DFT results

At the r2SCAN+rVV10 level, a top Mg atom (originally bonded to 5 O) carrying 1 SCH3 (the surface has 1 H on its O atoms) on (100)-oriented MgO with a clean surface (in-plane supercell area: 1.41 nm2) shows a Bader net atomic charge (NAC) of Mg of 1.74 e, a Σq_Bader over the ligands of -0.76 e, an outward relaxation of the Mg atom of 0.17 Å, a shortest bond length between the Mg atom and the surface of 2.01 Å and a residual coordination number of the Mg atom to the surface of 5.
According to DFT (r2SCAN), Mg on B's site in Al7BN8 (Cm) (an ordered alloy) has a Bader charge on Mg for defect charge state q = -1 of 1.70 e.
According to r2SCAN+rVV10, a top Mg atom (originally bonded to 5 Cl) carrying 1 CH3CN on MgCl2 (10-14) (in-plane supercell area: 1.56 nm2) has a Bader net atomic charge (NAC) of Mg of 1.75 e, a Σq_Bader over the ligands of 0.01 e, an outward relaxation of the Mg atom of 0.38 Å, a shortest bond length between the Mg atom and the surface of 2.41 Å and a residual coordination number of the Mg atom to the surface of 5.
At the r2SCAN+rVV10 level, the Mg interstitial in α-arsenic(III) telluride shows a Bader charge on Mg for defect charge state q = +2 of 1.61 e.